When an O atom (in a molecule with no bond to the surface; bonded to H and O; accepting an H bond from O, donating an H bond to O; one of 2 alike) of intact adsorbed H2O2 on Al2O3 (amorphous, 7.2 surface OH per nm²) (coverage = 0.90/nm2) is calculated with PBEsol ΔSCF on r²SCAN+rVV10 geometries (remark: not checked against measurements; one small patch, and a learned potential made the glass; the surface is metastable, as it has a lower form; less sure, as electrons probably drifted into a level that the hole pulls down), the O 1s binding energy shift relative to the O atom bonded to H and O in gas-phase H2O2 is -2.40 eV. We ran scalar-relativistic MP2 on a pair of neutral C and Ru atoms in vacuum (lowest state found, E(AB) − E(A) − E(B)) (remark: not checked against measurements) and found that its interaction energy at a separation of 0.15 Å is 8711.0 eV, its interaction energy at a separation of 0.2 Å is 5136.7 eV, its interaction energy at a separation of 0.25 Å is 3267.1 eV, its interaction energy at a separation of 0.3 Å is 2144.1 eV, its interaction energy at a separation of 0.35 Å is 1453.7 eV and its interaction energy at a separation of 0.4 Å is 1018.7 eV. When ZrLiSe2 (P-3m1, no. 164) (structure optimized with r2SCAN) is calculated with PBEsol (remark: the lattice has imaginary phonons at 295 K in one or more functionals), the average Fermi velocity is 5.65 ×10⁵ m/s. We ran PBEsol ΔSCF on r²SCAN+rVV10 geometries on a Mg atom (in C5H5Mg; bonded to 5 C, and to 3 Co of the surface) of reacted MgCp2 (split into C5H5Mg (on Co) and C5H5 (on Co)) on clean Co(0001) surface (coverage = 1.19/nm2) (remark: its lab check passed, but had no case like this; its calibration, in a metal, may not carry over; other products may be lower) and found that its magnesium 2p3/2 electron binding energy below the Fermi level after calibration against a single experimental peak is 49.77 eV. We ran r²SCAN+rVV10 on Gd-substituted polar orthorhombic HfO2 with Gd on 6.25% of cation sites and 1.56% of the O sites vacant to compensate it (coherently strained (001) film, -2% biaxial, disorder represented by one Hf30Gd2O63 quasirandom cell, single ferroelectric domain, 1-axis long, 3-axis parallel to the fluorite-referenced polarization) and found that its e33 (clamped-ion) is 0.62 C m⁻², its internal-strain contribution to the piezoelectric constant e33 is -1.57 C m⁻² and its elastic stiffness coefficient C33, clamped-ion contribution is 462 GPa. We ran r²SCAN+rVV10 on HfO2 (polar orthorhombic, Pca2_1) co-doped with Gd on 6.25% and Ti on 3.12% of cation sites, with charge-compensating vacancies on 1.56% of the O sublattice (stress-free, one Hf29Gd2TiO63 SQS, homogeneous ferroelectric reversal along the tetragonal-mediated path) (remark: this method missed its lab check; the tetragonal structure is distorted; real films switch at far lower fields) and found that its theoretical intrinsic coercivity from the steepest slope of the polarization-reversal path, forward is 13.4 MV/cm and its theoretical intrinsic coercivity from the steepest slope of the polarization-reversal path, backward is 17.4 MV/cm. We ran r2SCAN on an O atom (bonded to 1 In and 2 Ga; to 1 In, 1 Ga and 1 Zn without the defect; 2.53 Å from the defect) at an O vacancy holding one H (charge -1; as H on metal; the missing O was bonded to 1 In, 2 Ga and 1 Zn; nearest metals Zn at 1.8 Å, Ga at 2.2 Å, Ga at 2.4 Å, In at 2.5 Å and Ga at 2.9 Å) in InGaZnO4 in the amorphous phase (remark: not checked against measurements; a learned potential made the glass; it may ionize in a larger cell; metals trap two of the electrons, and in HSE06 such forms are almost never as stable as charge +1; includes a lasting rearrangement of the glass; without the cell's charged background, about 0.2 eV higher per unit of positive charge; with the core hole its sign may differ) and found that its O 1s binding energy shift in the initial-state approximation, relative to the O mean in the pristine film is 0.40 eV and its O 1s binding energy shift without final-state effects, relative to the same atom in the absence of the defect is 0.67 eV. We ran rev-vdW-DF2 with HSE06 band edges on interstitial Ti in BN (F-43m) (with the pure elements as reservoirs) (remark: a lower state may be missing; an unsure finite-size correction; not checked against measurements) and found that its defect formation energy E^f for a mid-gap Fermi level is 15.17 eV and its favoured charge state with the Fermi energy at the middle of the band gap is 2 e.